Crystal  System  Theory  Remark  Result
reaction Ru(C2H5)Cp(CO)* → Ru(C2H5)(CO)* + (Cp)* on Ru(10-11)  -  r2SCAN+rVV10//rev-vdW-DF2  the same calculation in rev-vdW-DF2 missed its lab check; a bond is so stretched that an adsorbate may be little more than its pieces; the barrier may be far too high, as the path may not begin at the reactant's lowest pose; the path may not begin at the reactant's pose  E_TS − E_IS, with the adsorbed reactant as initial state 0.95 eV
reaction MoH2Cp2* → MoH2(cyclo[CCHCHCHCH])(Cp)* + H* on Mo(110) precovered with 1.7 (Cp) per nm²  cell cross-section 1.75 nm^2  RPBE//rev-vdW-DF2  -  E_TS − E_IS, with the adsorbed reactant as initial state 0.99 eV; E_TS relative to the gas-phase reactant -0.32 eV
the reaction O2* → 2 O* on Rh(111) precovered with 1.3 (Cp) per nm²  1.57 nm² cell  RPBE//rev-vdW-DF2  -  E_TS − E_IS, with the adsorbed reactant as initial state 0.13 eV; E_TS − E(separately adsorbed products) 2.55 eV
dissociation of adsorbed IrI₃ into adsorbed IrI₂ and I on Ir(111)  -  r2SCAN+rVV10//rev-vdW-DF2  the same calculation in rev-vdW-DF2 missed its lab check  E_TS − E_IS, with the adsorbed reactant as initial state 0.17 eV
dissociation of adsorbed CH₃CHCH₂ into adsorbed CH₃CCH₂ and H on Cu(111)  -  RPBE//rev-vdW-DF2  the reactant is unbound in this method, so this means little  E_TS − E_IS, with the adsorbed reactant as initial state 1.44 eV
the reaction SiI* → I* + Si* on Si-terminated C54-TiSi2(111)  -  rev-vdW-DF2  this method missed its lab check; the saddle is mainly another motion than the bond's breaking  E_TS − E_IS, with the adsorbed reactant as initial state 0.39 eV